Computed values

Within r²SCAN, SrPdIn2 (Cmcm) is found to have an rms displacement u_rms of In along [100] at T = 298 K of 0.098 Å, a root mean square displacement (RMSD) of In along the crystallographic b axis at 298 K of 0.120 Å and a u_rms,∥c(In, 298 K) of 0.093 Å.

K2Mn3S4 (P2/c) was studied in r²SCAN, where its rms displacement u_rms of K along [100] at T = 298 K equals 0.164 Å, its root mean square displacement (RMSD) of K along the crystallographic b axis at 298 K equals 0.177 Å, its u_rms,∥c(K, 298 K) equals 0.164 Å, its rms displacement u_rms of Mn along [100] at T = 298 K equals 0.120 Å, its root mean square displacement (RMSD) of Mn along the crystallographic b axis at 298 K equals 0.113 Å and its u_rms,∥c(Mn, 298 K) equals 0.114 Å.

Within r²SCAN+rVV10, Br6Na3Tl (P21/c) is found to have an rms displacement u_rms of Na along [100] at T = 298 K of 0.203 Å, a root mean square displacement (RMSD) of Na along the crystallographic b axis at 298 K of 0.172 Å, a u_rms,∥c(Na, 298 K) of 0.241 Å, an rms displacement u_rms of Tl along [100] at T = 298 K of 0.147 Å, a root mean square displacement (RMSD) of Tl along the crystallographic b axis at 298 K of 0.135 Å and a u_rms,∥c(Tl, 298 K) of 0.149 Å.

Within r²SCAN, CuO14S2Tb2Te2 (P-1) is found to have an rms displacement u_rms of Tb along [100] at T = 298 K of 0.078 Å, a root mean square displacement (RMSD) of Tb along the crystallographic b axis at 298 K of 0.075 Å, a u_rms,∥c(Tb, 298 K) of 0.080 Å, an rms displacement u_rms of Cu along [100] at T = 298 K of 0.073 Å, a root mean square displacement (RMSD) of Cu along the crystallographic b axis at 298 K of 0.098 Å and a u_rms,∥c(Cu, 298 K) of 0.091 Å.